amorphous In-Zn oxide (In:Zn = 5:1), O atom (bonded to 2 In and 2 Zn; 3.92 Å from the defect) at an O vacancy (charge +2; the missing O was bonded to 4 In; nearest metals In at 1.8 Å, In at 2.4 Å, In at 2.9 Å, In at 3.0 Å and Zn at 3.2 Å) by HSE06 on r2SCAN geometries (remark: such values missed their lab check; a learned potential made the glass) => ¹⁷O quadrupolar coupling constant C_Q 2.83 MHz
cubic CoSi2 in No. 225, one extra P atom, kick-out configuration on an Co site by DFT-r2SCAN (remark: not checked against measurements; a host atom left its site as it relaxed; probably only metastable against splitting into two defects) => ΔEf relative to the most stable P site (Co-rich limit set by E_f = 0 for a native defect) 1.41 eV, ΔEf relative to the most stable P site (Si-rich limit set by E_f = 0 for a native defect) 1.33 eV, formation energy above that of the most favorable P site, for chemical potentials at the middle of their allowed range 1.18 eV
H_O in a-InScO (In:Sc = 5:1), mean over sites, Fermi level at the conduction band minimum, against ½O2 and ½H2 by DFT-r2SCAN (remark: a learned potential made the glass; not checked against measurements; some of its traps are shallow in r2SCAN, and may ionise in a larger cell; at some sites another trap is over 1 eV lower) => energy required to form the defect in charge state -1 5.25 eV
gaseous SbCl2(OtBu), name: (tert-butoxo)dichloroantimony by G0W0@ωB97X-D3(BJ)//ωB97X-D3(BJ) (remark: not checked against measurements) => EB of occupied level 14 (numbered from the HOMO, degenerate levels grouped) 17.4 eV, EB of occupied level 15 (numbered from the HOMO, degenerate levels grouped) 19.5 eV, EB of occupied level 16 (numbered from the HOMO, degenerate levels grouped) 22.6 eV, EB of occupied level 17 (numbered from the HOMO, degenerate levels grouped) 24.5 eV, EB of occupied level 18 (numbered from the HOMO, degenerate levels grouped) 25.1 eV, EB of occupied level 19 (numbered from the HOMO, degenerate levels grouped) 25.3 eV
amorphous In-Ga-Zn oxide (In:Ga:Zn = 1:4:1), O atom (bonded to 2 In and 2 Ga at 1.91 to 2.31 Å), defect-free, quenched sample 4 by HSE06 on r2SCAN geometries (remark: such values missed their lab check; a learned potential made the glass) => ¹⁷O quadrupolar coupling constant C_Q -2.27 MHz
single neon atom on a suspended single-layer 1H-MoSe2 membrane with one selenium atom missing from its upper side, transition-state structure for through-plane transport by HSE06-D3(BJ) on r2SCAN+rVV10 geometries (remark: bonds of the sheet break open; new bonds form within the sheet) => largest antiparallel atomic moment, magnitude in the PAW sphere 0.93 Bohr magnetons, largest on-site moment in the PAW sphere, magnitude 0.93 Bohr magnetons, computed gap between the highest occupied and lowest unoccupied states at Γ for a sheet supercell of 80 atoms 1.04 eV
a-InZnO (In:Zn = 1:5), Zn atom (bonded to 4 O; 2.36 Å from the defect) at interstitial H (charge +1; as a hydroxyl; nearest metals Zn at 2.2 Å, Zn at 2.4 Å, Zn at 2.5 Å, Zn at 2.6 Å and Zn at 3.0 Å) by DFT-r2SCAN (remark: such values missed their lab check; a learned potential made the glass; includes a lasting rearrangement of the glass) => ⁶⁷Zn C_Q 21.2 MHz, quadrupolar asymmetry 0.51
F-terminated α-Al2O3(0001) (10.2 F/nm²), ligand transfer F* + BCl3 → Cl* + BFCl2, which hands Cl to a top Al atom (originally bonded to 2 O and 2 F; already with 2 Cl in place of as many F), 1.37 nm² supercell by HSE06-D3(BJ)//r2SCAN+rVV10 (remark: not checked against measurements; the starting surface has a lower form) => binding energy of the reactant on the surface before reaction (negative if bound) -0.53 eV
interstitial N2 molecule in a-GaZnO with Ga:Zn = 1:5, sites beside voids, averaged by HSE06 (relaxed in HSE06) (remark: a learned potential made the glass; not checked against measurements; a lower hop is often missed; one hop doesn't show how mobile it is) => smallest site-to-site hopping barrier of N2 (one hop, charge 0) 1.52 eV
monoclinic ZrO2, complex formed by Nb substituting for Zr and a F interstitial defect, charge -2, spin 1, about C1 symmetry, nucleus: Zr with 7 O at 2.08 to 2.25 Å, 3.51 Å from the atom with the most spin by DD-PBE0 on HSE06 geometries (remark: hardly checked against measurements for such a metal; the isotropic part is numerically unsure by about 3 MHz; the isotropic part lacks core polarization) => a_iso(⁹¹Zr) -3.72 MHz
transition state in the aqueous cleavage of the Ge-Ge bond of GeH2(GeH3)-GeH3 (a cluster model of germanium) by HF, no further explicit waters, etchant at 1 mol/L, direct path with no adduct; at this point: Ge-F forms, Ge-Ge breaks and H transfer by ωB97M-V/SMD//B3LYP-D4 => Wiberg bond index of the Ge–Ge bond to the leaving group 0.35, q_IAO(central Ge) 0.44 e, q_IAO(leaving Ge) 0.52 e, Wiberg bond order (WBO) of the forming germanium–fluorine bond 0.06
Sb-doped Zn2SnO4 (P4122), 6.25% Sb_Zn, 1.5×10²¹ cm⁻³, neutral dopants periodically arranged on sites of symmetry 2 with 4-fold oxygen coordination, undoped lattice constants from r2SCAN, SOC omitted by LAK on r2SCAN geometries (remark: not checked against measurements) => dopant scattering strength for electrons 1.69 eV from the band edge at scattering vector 0.81 Å⁻¹, as rms matrix element times cell volume 160 eV Å³
MoSi2 in I4/mmm, Rh on Si's site by DFT-r2SCAN (remark: not checked against measurements; may not be converged with the cell's size) => defect formation energy of dissolved Rh, chemical potentials fixed by bulk Rh and bulk Si 2.71 eV
chd(ads) → cyclo[CH2CHCHCHCHCH](ads) + H(ads) on CH3-precovered Ru(0001) (5.9 CH3 per nm²), 1.02 nm² cell, chd: 1,3-cyclohexadiene by RPBE//rev-vdW-DF2 (remark: any barrier to entering the layer is left out) => transition-state level on the energy profile, with the gas-phase reactant as zero 1.22 eV
the reaction AlH(CH3)2* → AlH(CH3)* + CH3* on Al/Ni-terminated NiAl(110) precovered with 3.0 Me-amd per nm², 1.64 nm² cell, Me-amd: N,N'-dimethylacetamidinate by harmonic transition-state theory on RPBE//rev-vdW-DF2 (remark: the barrier may be too high, as the path starts above the reactants' lowest state; the layer rearranges into a higher form than its reference, and a lower one may exist) => log10 of the site-normalized backward rate constant in s⁻¹ at unit coverages, 300 °C 3.7, log10 γ (reaction probability per gas-phase collision with the surface, no blocking by the layer, 300 °C) -23.8
reaction HF* → F* + H* on Al-terminated Al3Ti(110) precovered with 15.0 F per nm², supercell area of 1.4 nm² by harmonic transition-state theory on RPBE//rev-vdW-DF2 (remark: the surface itself rearranges; the layer rearranges into a higher form than its reference, and a lower one may exist; an adsorbed state may be short-lived; the layer has a lower arrangement that the search missed; the barrier may be too high, as the path starts above the reactants' lowest state; counts from the reactant's rearranged layer; the top may be too high, as its layer is in a higher form than the reactant's; may include a further rebuilding of the surface; a lower path, on which other bonds change too, may exist; the saddle is mainly another motion than the bond's breaking) => log10 of the site-normalized backward rate constant in s⁻¹ at unit coverages, 300 °C -14.7
wurtzite AlN, complex formed by O substituting for N and Zr substituting for Al, charge -2, atom: Al with 1 O at 1.86 Å and 3 N at 1.93 to 1.97 Å, 1.9 Å from the defect by DFT-r2SCAN => QTAIM atomic charge of Al in the ground state 2.19 e, Bader charge difference Δq of Al (defective minus pristine crystal) -0.21 e
dimerized 2×1 (100) surface of Si0.5Ge0.5 with one hydrogen atom chemisorbed on each dimer atom, band of the Ge-H stretch of GeH bonded to Ge and two Si (one mode per cell) at the reacting site before the step Si-H* + Hf(NEtMe)4 → Si-Hf(NEtMe)3* + HNEtMe, 1.2 nm² surface cell by DFT-PBEsol (remark: one random arrangement of the alloy) => ⟨d⟩ of the stretching bonds 1.547 angstrom
Ir(CH2CCH2) on Ir(111) with 5.8 preadsorbed N atoms per nm², supercell area of 1.03 nm² by optB88-vdW//rev-vdW-DF2 (remark: the same calculation in rev-vdW-DF2 missed its lab check on clean surfaces) => energy of formation from Ir(s), CH4(g) and H2(g) 4.67 eV, change in adsorption energy relative to the clean surface (positive = weaker binding) 0.98 eV
Au_2 on single-layer MoTe2, most stable 3D or vertical isomer by r2SCAN+rVV10 => shortest Au-Au bond length in the cluster 2.49 angstrom, d_min(Te_surf) 2.53 angstrom, Bader charge transfer from the cluster to the support (positive when the cluster loses electrons) -0.34 e, μ_spin(cluster), Hirshfeld 0.0 Bohr magnetons, cluster/support interaction energy with the isolated cluster kept at its adsorbed geometry (positive for attraction) 1.63 eV
gas-phase conversion of Ta(OH)2Cl3 to Ta(OH)3Cl2 via protonolysis by H2O with release of HCl by ωB97X-D3(BJ) => change in entropy from reactants to products at 298 K and 1 bar -5.3 J/(mol K), zero-point energy difference (products minus reactants) -6.6 kJ/mol
intermediate in the aqueous cleavage of the Ge-O bond of Ge(GeH3)2(OH)-OGeH3 (a cluster model of germanium's native oxide) by F⁻, 3 further explicit waters, etchant at 1 mol/L, associative path; at this point: adduct by ωB97M-V/SMD//B3LYP-D4 => Ge-O Wiberg bond order (bond to the leaving group) 0.61, q_IAO(central Ge) 0.93 e, q_IAO(leaving O) -0.95 e, Ge-F WBO (newly formed bond) 0.23
pseudomorphic Al0.25Ga0.75N/GaN(0001), N atom (bonded to 3 Ga at 1.86 to 2.02 Å and 1 Al at 1.91 Å; 3.2 Å from the defect's centre; 6.0 Å into the Al0.25Ga0.75N from the interface at the Ga face (0001) of GaN) at an N vacancy (charge +3; 6.1 Å into the Al0.25Ga0.75N from the interface at the Ga face (0001) of GaN) in a stack by PBEsol ΔSCF on HSE06 geometries (remark: atoms' shifts narrowly missed their lab check; one small model of the interface; the alloy is an ordered stand-in) => change in the same atom's N 1s binding energy on introducing the defect 1.16 eV, N 1s chemical shift due to initial-state effects, relative to the same atom in the defect-free system 1.31 eV, final-state component of the N 1s CLS vs. the same atom in the defect-free cell -0.15 eV
bare molybdenum (110) substrate, band of the antisymmetric W-F stretch of F bonded to Mo and W (the lower in wavenumber of 2 such; one mode per cell) at the reacting site before the step WF4* → WF3* + F* (earlier: WF6 dissociates at its bond to F, then the fragment gives F to the face), 1.1 nm² surface cell by r2SCAN+rVV10 (remark: such values missed their lab check in r2SCAN+rVV10) => harmonic vibrational frequency 492 cm⁻¹
first transition state in the aqueous cleavage of the Ge-Ge bond of GeH2(GeH3)-GeH3 (a cluster model of germanium) by HF2⁻, no further explicit waters, etchant at 1 mol/L, direct path with no adduct; at this point: Ge-F forms and Ge-Ge breaks by B3LYP-D4/C-PCM => Ge–Ge distance to the leaving group 2.830 angstrom, abs(ν_imag) 92 cm⁻¹, length of the forming Ge–F bond 1.971 angstrom, forming bond–leaving group bond angle 170 degrees
gaseous AlMe(OMe), name: methoxo(methyl)aluminium by binary-encounter-Bethe (BEB) theory on Hartree-Fock orbitals with an ωB97M-V threshold (remark: this method missed its lab check) => maximum of the total ionization cross section σ_ion(E) for electron collisions 10.5 Å²
(101) surface of α-cristobalite SiO2 with 4.9 Q³ silanols/nm², band of the Si-O stretch of OH bonded to Hf and Si (one mode per cell) at the reacting site after the step O-HfCl3* + H2Se → O-HfCl2(SeH)* + HCl (earlier: HfCl4 binds at O-H and loses Cl as HCl), 1.6 nm² surface cell by rev-vdW-DF2 (remark: such values missed their lab check in r2SCAN+rVV10; the product may have lower forms) => harmonic vibrational frequency 792 cm⁻¹
bare W(110), one impact of a neutral 75 eV Ar atom, incident along the normal, aimed at a point 0.1 Å from the highest W atom, on a line that passes 0.10 Å from W at the top and 1.48 Å from W 2.1 Å below the top, slab at 0 K, at the moment of the greatest force on the projectile by r2SCAN+rVV10 on r2SCAN geometries (remark: not checked against measurements; one trajectory, not a mean) => P.E. w.r.t. the resting slab and a non-interacting projectile 62.67 eV
free-standing (-111) slab of monoclinic (P21/c) HfO2 with 5 cation layers, each surface carrying 6 added H2O per 44 Å² by r2SCAN+rVV10 (remark: not checked against measurements; some molecules are loosely bound and turn easily; sensitive to the arrangement of H; the k-mesh can miss a band edge) => EA (average of both surfaces) 0.91 eV
trigonal Ta2C in No. 164, Pd substituting for Ta, chemical potentials bounded by the elemental phases or spontaneous vacancy formation, competing compounds not considered by optB86b-vdW on r2SCAN geometries (remark: not checked against measurements) => solution energy of Pd under Ta-rich conditions, relative to bulk Pd 2.50 eV, solution energy of Pd under C-rich conditions, relative to bulk Pd 1.50 eV
Hf0.5Zr0.5O2 in space group Pca2₁ (No. 29), (101)-oriented film at -3% epitaxial strain, biaxial, one Hf16Zr16O64 special quasirandom structure, uniform switching through the t-phase by DFT-PBEsol (remark: not checked against measurements) => ½ΔP on switching, c-axis component 60.6 μC/cm2
rhombohedral perovskite AlLaO3, complex formed by F substituting for O and an Al vacancy, ground-state configuration in each charge state by DD-r2SCAN (remark: rough, as the host's stress is far from linear; not checked against measurements) => trace of the relaxation volume tensor for q = -2, EF at the VBM 6.7 Å3, V_rel (q = -2, EF = CBM) 9.3 Å3, ∂E^f/∂ε_biax, (001) plane, tensile ε > 0, q = -2, EF = VBM -136 meV/%, dE_f/dε for uniaxial stress ∥ [100] (ε > 0 in tension, q = -2, EF = E_VBM, min. over orientations) -50 meV/%, upper limit over orientations of the formation energy vs. tensile strain slope, uniaxial stress along [100], charge -2, Fermi energy at the valence band edge -18 meV/%